Calculated properties

With PBEsol, we obtain for La₄CoNi₃O₁₀ (space group No. 2) an electronic density of states near the Fermi level (within about 0.4 eV) of 0.371 states/eV per atom, a spin polarisation near the Fermi level of -62.54 %, a highest spin moment of any atom of 1.133 μ_B and an enthalpy of mixing ΔH_mix from the C2/c end members La₂Ni₂O₅ and La₂Co₂O₅ of 12.82 meV/atom.

Calculations on the (111) surface plane of Nb₂Ru₆B (space group No. 225) (13.6 Å thick) with BEEF-vdW yield an E_vac − E_F of 5.2 eV.